According to PBEsol, the (101) surface of BaFe2Se4 (I4/m) (4.3 Å film) (remark: not the ground state; doubtful) has a surface formation energy of 0.52 J m-2.
According to PBEsol, the (1 0 0) tetragonal CaPd2SiP surface (I4mm) (6.2 Å thick film) has a surface formation energy of 1.25 J m-2.
At the HSE06 level, the (1 0 0) orthorhombic Ba2CdAsBi surface (Cmc2_1) (7.1 Å thick film) shows a surface formation energy of 0.63 J m-2.
At the PET-OMat-S (machine-learned potential) level, the (0 0 1) tetragonal ordered Hf0.8Ti0.2N surface (I4/m) (6.7 Å thick film) shows a surface formation energy of 1.11 J m-2.
At the r2SCAN level, the (1 1 0) orthorhombic BaAg2SiSe2Te2 surface (Fmm2) (7.3 Å thick film) shows a surface formation energy of 0.24 J m-2.
According to PBEsol, the (1 1 0) tetragonal VWFe2 surface (P4/mmm) (3.9 Å thick film) (remark: doubtful) has a surface formation energy of 3.13 J m-2.
At the r2SCAN level, the (1 1 0) cubic WAl surface (Fd-3m) (8.8 Å thick film) shows a surface formation energy of 2.35 J m-2.
At the rigid-ion Morse (force field) level, the (1 0 0) orthorhombic Li2SnO3 surface (Cmc2_1) (5.0 Å thick film) shows a surface formation energy of 0.70 J m-2.